DFT results

r²SCAN run on LuUC2 [R-3m] finished: max. atomic moment = 0.89 Bohr magnetons, J_s = 0.00 T, unsigned degree of spin polarisation at E_F = 0.0 %, magnetic energy difference ΔE = E_other − E_FM (lowest-energy other order) = -7 meV per magnetic atom
r²SCAN run on Ru2TaHf [Fm-3m] (remark: the magnetic order is undecided) finished: max. atomic moment = 0.20 Bohr magnetons, J_s = 0.06 T, unsigned degree of spin polarisation at E_F = 41 %, magnetic energy difference ΔE = E_other − E_FM (lowest-energy other order) = 0.3 meV per magnetic atom
r²SCAN run on Cr2TiSe4 [C2/m] finished: max. atomic moment = 3.16 Bohr magnetons, J_s = 0.66 T, unsigned degree of spin polarisation at E_F = 100 %, magnetic energy difference ΔE = E_other − E_FM (lowest-energy other order) = 26 meV per magnetic atom
r²SCAN+rVV10 run on Ta2HS4 [P-6m2] (remark: the magnetic order is undecided) finished: max. atomic moment = 0.31 Bohr magnetons, J_s = 0.07 T, unsigned degree of spin polarisation at E_F = 58 %, magnetic energy difference ΔE = E_other − E_FM (lowest-energy other order) = 0.0 meV per magnetic atom
r²SCAN run on Ti4H3 [I-43d] finished: max. atomic moment = 0.45 Bohr magnetons, J_s = 0.00 T, unsigned degree of spin polarisation at E_F = 0.0 %, magnetic energy difference ΔE = E_other − E_FM (lowest-energy other order) = -6 meV per magnetic atom
r²SCAN run on Ir3LaCaLi [R3m] (remark: the magnetic order is undecided) finished: max. atomic moment = 0.28 Bohr magnetons, J_s = 0.08 T, unsigned degree of spin polarisation at E_F = 38 %, magnetic energy difference ΔE = E_other − E_FM (lowest-energy other order) = 0.0 meV per magnetic atom
r²SCAN+rVV10 run on AuMn2NaAs2 [I4mm] finished: max. atomic moment = 3.84 Bohr magnetons, J_s = 0.00 T, magnetic energy difference ΔE = E_other − E_FM (lowest-energy other order) = -469 meV per magnetic atom
r²SCAN run on PtK3H6 [R-3m] finished: max. atomic moment = 0.03 Bohr magnetons, J_s = 0.07 T, unsigned degree of spin polarisation at E_F = 12 %
r²SCAN+U run on VMnCs2I6 [Fm-3m] finished: max. atomic moment = 4.62 Bohr magnetons, J_s = 0.24 T, magnetic energy difference ΔE = E_other − E_FM (lowest-energy other order) = 8 meV per magnetic atom
r²SCAN+rVV10 run on Zn2MnP2 [P-3m1] finished: max. atomic moment = 4.33 Bohr magnetons, J_s = 0.00 T, magnetic energy difference ΔE = E_other − E_FM (lowest-energy other order) = -36 meV per magnetic atom
r²SCAN run on Fe6CN2 [C2/m] finished: max. atomic moment = 2.53 Bohr magnetons, J_s = 0.68 T, unsigned degree of spin polarisation at E_F = 7 %, magnetic energy difference ΔE = E_other − E_FM (lowest-energy other order) = -42 meV per magnetic atom
r²SCAN run on Mg6NiGe2H6 [P-3m1] (remark: the magnetic order is undecided) finished: max. atomic moment = 0.67 Bohr magnetons, J_s = 0.00 T, unsigned degree of spin polarisation at E_F = 0.0 %, magnetic energy difference ΔE = E_other − E_FM (lowest-energy other order) = -3 meV per magnetic atom